Computed values

## amorphous Ga-Zn mixed oxide with a molar Ga-to-Zn ratio of 5:1, Ga atom (neighbours O at 1.88, 1.95, 2.03 and 2.11 Å; H at 1.55 Å; nearest metal Ga at 3.03 Å; 1.55 Å from the defect) at interstitial H (charge -1; as H on metal; nearest metals Ga at 1.6 Å, Ga at 2.7 Å, Ga at 3.2 Å, Ga at 3.2 Å and Zn at 3.4 Å)
LAK on r2SCAN geometries results
remark: such values missed their lab check; a learned potential made the glass; usually not the lowest form at this charge; includes a lasting rearrangement of the glass
⁷¹Ga quadrupole coupling C_Q (eQV_zz/h): -21.8 MHz
asymmetry η_Q of the quadrupole coupling tensor: 0.71